Simulation summary

At the RPA, on RPBE's structures level, the (001) face of orthorhombic Sr₃Rh₈B₆ in Fmmm shows a RPA adsorption energy of H of -0.79 eV.
According to RPA, on RPBE's structures, the (10-10) face of trigonal Ca₂RhZn₆ in P-3m1 (sites: 1) (remark: relaxed again to a volume 8% larger than its try's) has a RPA adsorption energy of H of -0.19 eV, a RPA adsorption energy of CO of -0.53 eV and an atomic hydrogen adsorption energy minus CO adsorption energy within the random-phase approximation (RPA) of 0.35 eV.
According to RPA, on RPBE's structures, the (10-10) surface of kotulskite (PdTe) in P63/mmc (sites: 1) has a RPA adsorption energy of H of 0.29 eV, a RPA adsorption energy of S of 0.58 eV and a hydrogen adsorption energy minus sulfur adsorption energy within the random-phase approximation (RPA) of -0.30 eV.
According to RPA, on RPBE's structures, the (110) face of tetragonal TaPd₄Au₄ in I4/mmm has a RPA adsorption energy of H of 0.06 eV.
According to RPA, on RPBE's structures, the (111) face of L12 TiPd₃ (sites: 2) has a RPA adsorption energy of H of -0.61 eV, a RPA adsorption energy of CO of -0.95 eV and an atomic hydrogen adsorption energy minus CO adsorption energy within the random-phase approximation (RPA) of 0.34 eV.
At the RPA, on RPBE's structures level, the (001) face of orthorhombic MgAlSi in Pnma (sites: 1) shows a RPA adsorption energy of H of -0.28 eV, a RPA adsorption energy of CO of -0.25 eV and an atomic hydrogen adsorption energy minus CO adsorption energy within the random-phase approximation (RPA) of -0.03 eV.
At the RPA, on RPBE's structures level, the (001) face of orthorhombic Ca₃Pd₂P₃ in Cmcm shows a RPA adsorption energy of H of -0.35 eV, a RPA adsorption energy of CO of -1.35 eV and an atomic hydrogen adsorption energy minus CO adsorption energy within the random-phase approximation (RPA) of 1.00 eV.
At the RPA, on RPBE's structures level, the (001) face of tetragonal UPtGa₅ in P4/mmm shows a RPA adsorption energy of H of 0.07 eV.